{"compound": "Ga5N2As2Sb (11-20)", "space_group": "R3m, no. 160", "system": "5.6 Å thick film", "method": "TM", "calculated smallest direct gap [eV]": 0.573}
{"compound": "γ-CuI (110)", "space_group": "F-43m, no. 216", "system": "6.3 Å thick film", "method": "DFT-r2SCAN", "calculated smallest direct gap [eV]": 1.755, "expt.": "bulk CuI (zincblende, F-43m): band gap 3.1 eV"}